* pristine tetragonal SrTiO3(001) with TiO2 termination, etch step CH3F(g) → CH3 (on 1 O) + F (on 1 Ti) (CH3F breaking its C-F bond), 1.21 nm² cell: RPBE//r²SCAN+rVV10 (remark: not checked against measurements) E_ads of the reactant prior to reaction (more negative = stronger binding) -0.07 eV, energy of the product relative to the separated reactants -0.97 eV
* Ge(100)(2×1)-Cl, one Cl atop each dimer atom, etch step (*Ge)2GeCl2 + Cl(g) → (*Ge)GeCl3 + *Ge• (Cl• breaking the Ge-Ge back bond; once the site has reacted with 1 Cl2), 1.28 nm² cell: HSE06-D3(BJ)//r²SCAN+rVV10 with a ωB97M-V cluster correction (remark: not checked against measurements; includes the strain of a crowded layer; without the halogen atom's spin-orbit coupling) E_ads of the reactant prior to reaction (more negative = stronger binding) -0.24 eV
* amorphous Si2N2O with 1.7 NH2, 3.4 OH and 3.4 NH per nm², etch step (*NH)2(*O)Si(OH) + HF(g) → (*NH)(*O)SiF(OH) + *NH2 (HF breaking the Si-N back bond), at the Si that starts bonded to O at 1.62, O at 1.66, N at 1.70 and N at 1.73 Å, whose 1.73 Å bond breaks, 1.18 nm² cell: HSE06-D3(BJ)//r²SCAN+rVV10 (remark: not checked against measurements; one patch of a glass that a learned potential made; one site of one small amorphous model; the surface is metastable, as it has a lower form) E_ads = E(surface + reactant) − E(surface) − E(reactant) -0.82 eV, product energy relative to the separated reactants at the best site found -1.10 eV
* Si(100)(2×1)-H, one H atop each dimer atom, etch step (*Si)2(*SiH)SiH + CF2(g) → (*Si)2SiH-CF2-*SiH (CF2 inserting into the Si-Si dimer bond), 1.18 nm² cell: r²SCAN+rVV10 (remark: not checked against measurements) E_ads of the reactant prior to reaction (more negative = stronger binding) -0.18 eV, energy of the product relative to the separated reactants -2.52 eV
* α-cristobalite SiO2(101) with 4.9 single Si-OH groups per nm², reaction O-VOCl2* + H2O → O-VOCl(OH)* + HCl (co-reactant's ligand exchange; following O-H* + VOCl3 → O-VOCl2* + HCl; the grafted V is bonded to one O of the surface), 1.63 nm² cell: rev-vdW-DF2//r²SCAN+rVV10 (remark: not checked against measurements) adsorption energy before reaction, E(adsorbed) − E(separated) -0.67 eV, reaction energy from separated reactants to separated products 0.20 eV, ΔE_rxn from the separated reactants to the separated products, at the most favourable site found 0.04 eV, ΔE_rxn from the separated reactants to the adsorbed products, prior to desorption -0.26 eV, desorption energy of the volatile product 0.46 eV
* otherwise H-covered Si(001)-2×1, with one Ge atom just under the site, reaction SiHCl3(g) → SiHCl2* + Cl* (dissociative adsorption) at the two atoms of one dimer (bare Si and bare Si), 2.36 nm² cell: r²SCAN+rVV10 (remark: not checked against measurements) adsorption energy before reaction, E(adsorbed) − E(separated) -0.33 eV, E(product) − E(separated reactants) -2.41 eV
* β-Si3N4(0001) surface with 6.0 NH2/nm² and 6.0 NH/nm², reaction N-HfCl3* + N2H4 → N-HfCl2(NHNH2)* + HCl (co-reactant's ligand exchange; following N-H* + HfCl4 → N-HfCl3* + HCl; the grafted Hf is bonded to one N and three NH2 of the surface), 1.50 nm² cell: rev-vdW-DF2//r²SCAN+rVV10 (remark: not checked against measurements) adsorption energy before reaction, E(adsorbed) − E(separated) -0.66 eV, reaction energy from separated reactants to separated products 0.90 eV, ΔE_rxn from the separated reactants to the separated products, at the most favourable site found 0.84 eV, ΔE_rxn from the separated reactants to the adsorbed products, prior to desorption 0.22 eV, desorption energy of the volatile product 0.67 eV
* hydroxylated HfO2 (monoclinic) (-111), 2.3 terminal + 2.3 bridging OH/nm^2, reaction O-H* + RuCp2 → O-Ru(C5H5)* + CpH (first ligand exchange), 1.31 nm² cell: rev-vdW-DF2//r²SCAN+rVV10 (remark: not checked against measurements; the reference surface relaxed to a lower form) adsorption energy before reaction, E(adsorbed) − E(separated) -0.64 eV, reaction energy from separated reactants to separated products 2.11 eV, ΔE_rxn from the separated reactants to the separated products, at the most favourable site found 0.91 eV, ΔE_rxn from the separated reactants to the adsorbed products, prior to desorption 0.70 eV, desorption energy of the volatile product 1.41 eV